ZrPtPdZn (I-4m2) by PET-OMat-S (machine-learned potential) -> elastic modulus C44 62.28 GPa, Poisson's ratio (Hill) 0.401
BaPt3Ni2 (P6/mmm) by MACE-MPA-0 (machine-learned potential) -> elastic modulus C44 60.26 GPa, Poisson's ratio (Hill) 0.312, longitudinal wave speed cL in a polycrystal 4.007 km s⁻¹, vt (polycrystal) 2.093 km s⁻¹, ΘD (elastic) 265.8 K
V4NiGaC2 (P-6m2) by MACE-MPA-0 (machine-learned potential) -> elastic modulus C44 28.05 GPa, Poisson's ratio (Hill) 0.373, longitudinal wave speed cL in a polycrystal 6.021 km s⁻¹, vt (polycrystal) 2.707 km s⁻¹, ΘD (elastic) 403.0 K
TaMo7 (P4/mmm) by EAM (force field) -> elastic modulus C44 110.5 GPa, Poisson's ratio (Hill) 0.304, longitudinal wave speed cL in a polycrystal 6.093 km s⁻¹, vt (polycrystal) 3.235 km s⁻¹, ΘD (elastic) 428.4 K
RhIn2 (Fm-3m) by PBEsol -> elastic modulus C44 31.74 GPa, Poisson's ratio (Hill) 0.367, longitudinal wave speed cL in a polycrystal 4.114 km s⁻¹, vt (polycrystal) 1.884 km s⁻¹, ΘD (elastic) 230.2 K
Sn2HfO4 (P42/mbc) by CHGNet 0.3.0 (machine-learned potential) -> elastic modulus C44 16.83 GPa, Poisson's ratio (Hill) 0.293
TlGaCl6 (R-3) by PET-MAD-S 1.6 (machine-learned potential) -> elastic modulus C44 21.64 GPa, largest normal-mode wavenumber at the simulation cell's Brillouin-zone center 300.6 cm^-1, Poisson's ratio (Hill) 0.267, longitudinal wave speed cL in a polycrystal 3.686 km s⁻¹, vt (polycrystal) 2.078 km s⁻¹, ΘD (elastic) 240.4 K
B2Ga4As3Sb3 (P3m1) by PBEsol -> elastic modulus C44 36.44 GPa, Poisson's ratio (Hill) 0.293, Vickers hardness HV from an empirical formula 4.869 GPa, longitudinal wave speed cL in a polycrystal 4.469 km s⁻¹, vt (polycrystal) 2.420 km s⁻¹, ΘD (elastic) 285.3 K
Zr4B2SbS (P-6m2) by PBEsol -> elastic modulus C44 114.4 GPa, Poisson's ratio (Hill) 0.225, longitudinal wave speed cL in a polycrystal 6.395 km s⁻¹, vt (polycrystal) 3.809 km s⁻¹, ΘD (elastic) 486.1 K
BaCa2Bi2 (P-3m1) by PET-OMAD-S (machine-learned potential) -> elastic modulus C44 22.06 GPa, largest normal-mode wavenumber at the simulation cell's Brillouin-zone center 169.0 cm^-1, Poisson's ratio (Hill) 0.269, longitudinal wave speed cL in a polycrystal 2.962 km s⁻¹, vt (polycrystal) 1.667 km s⁻¹, ΘD (elastic) 162.3 K
BaCdCu2P2 (P-3m1) by HSE06 -> elastic modulus C44 26.90 GPa, Poisson's ratio (Hill) 0.316, longitudinal wave speed cL in a polycrystal 4.363 km s⁻¹, vt (polycrystal) 2.264 km s⁻¹, ΘD (elastic) 280.2 K
Ta4WTi (P4/mmm) by PET-MAD-S 1.6 (machine-learned potential) -> elastic modulus C44 57.90 GPa, Poisson's ratio (Hill) 0.387, longitudinal wave speed cL in a polycrystal 3.557 km s⁻¹, vt (polycrystal) 1.526 km s⁻¹, ΘD (elastic) 197.8 K